Simulation summary

Compound; System; Theory; Remark; Shortest F–La_surf bond distance [Å]; Longest F–La bond length to the surface [Å]; Height h above the top non-H atom of the adsorbate-free slab [Å]
hexagonal La2O3 with a bare (0001) surface; F atom (bonded to 3 La of the surface) of reacted F2 (split into 2 × F (on La)), adsorption density 0.83 nm⁻²; r²SCAN+rVV10; other products may be lower; 2.39; 2.79; 0.7